Computed values

According to r2SCAN+rVV10, a vacuum-separated ZrO2 (011) slab containing 8 cation planes and constructed from the non-centrosymmetric orthorhombic structure (space group Pca2_1) (bulk polarization along c, 1×2 supercell, OH⁻ on the positive termination and H⁺ on the negative one, each at a coverage of 3 per 76 Å² cell) (remark: not checked against measurements; includes the effect of the field from its faces' net charge; it may have no barrier to the lower form; rough, as the bare film leaves this phase; only metastable) has a reaction energy relative to the bare film per pair of charges added to the surfaces, with uptake of H2O (negative if favorable) of -1.424 eV.

At the r2SCAN on r2SCAN+rVV10 geometries level, a vacuum-separated HfO2 (011) slab containing 8 cation planes and constructed from the non-centrosymmetric orthorhombic structure (space group Pca2_1) (bulk P along [001], H2O surface density of 1 per 37 Å² on each of the two faces) (remark: the same calculation in r2SCAN+rVV10 missed its lab check; includes the effect of the field from its faces' net charge; rough, as the bare film leaves this phase) shows a [E(slab + n H2O) − E(bare slab) − n E(H2O)]/n of -1.102 eV.

At the LDA on r2SCAN+rVV10 geometries level, a free-standing (112) slab of tetragonal (P42/nmc) Hf0.5Zr0.5O2 with 8 cation layers (indexed using lattice parameters 3.6, 3.6 and 5.2 Å, alternating planes of hafnium and zirconium, uptake of 1 H2O per 37 Å² cell on each face) (remark: the same calculation in r2SCAN+rVV10 missed its lab check; it may have no barrier to the lower form; rough, as the bare film leaves this phase; only metastable) shows a [E(slab + n H2O) − E(bare slab) − n E(H2O)]/n of -2.039 eV.

At the HSE06 on r2SCAN+rVV10 geometries level, a free-standing wurtzite (P6_3mc) ZnO(0001) slab with 3 cation layers (2×2 supercell, 2 F⁻ adsorbed on the positive surface and as many H⁺ on the negative surface per 36 Å² cell) (remark: not checked against measurements; rough, as the bare film leaves this phase) shows a reaction energy relative to the bare film per pair of charges added to the surfaces, with uptake of HF (negative if favorable) of -1.457 eV.